DFT results

optB88-vdW predicts that a substitutional indium impurity at the calcium site ($\mathrm{In_{Ca}}$) (site 3 of 3) in CaGeO$_{3}$ wollastonite (P-1, no. 2) (1 in 6) has a calculated largest energy gap near the Fermi level of 2.553 eV and a calculated energy gap between occupied and unoccupied states of 0.000 eV.

MS-PBEl predicts that a neutral vacant selenium site ($\mathrm{Va_{Se}}$) (next to 2 Mo and 1 V) in a sheet of MoVPtSe$_{6}$ (27-atom cell) has a WF of 5.18 eV.

DFT-PBEsol gives a neutral magnesium-on-yttrium antisite ($\mathrm{Mg_{Y}}$) in rhombohedral Y$_{2}$Mg$_{9}$Sr (R-3m, no. 166) (48-atom cell) a density of states within about 0.4 eV of the Fermi energy of 0.784 states/eV per atom.

r²SCAN+D3(BJ) gives a sheet of Mo2SSe2Te (Cm) (1 layer) a formation energy per atom of -0.62 eV per atom.

DFT-r2SCAN predicts that orthorhombic LiCs$_{2}$Sb (Cmcm, no. 63) has a cell volume per atom of 44.0 Å³/atom.

DFT-HSE06 predicts that tetragonal InCuAuPt(100) (I-4m2, no. 119) (8.0 Å film) (remark: doubtful: it includes the strain energy of another functional's geometry) has a γ$_{surf}$ of 1.21 J m-2.

optB88-vdW predicts that a neutral platinum-on-aluminum antisite ($\mathrm{Pt_{Al}}$) in tetragonal Al$_{4}$PtSi (P4/mmm, no. 123) (24-atom cell) has a density of states within about 0.4 eV of the Fermi energy of 0.310 states/eV per atom.

DFT-HSE06 gives Zn substituting for Pt (site 2 of 3) in Pt5Al (C2/m) (1 in 30) a density of states within about 0.4 eV of the Fermi energy of 0.534 states/eV per atom.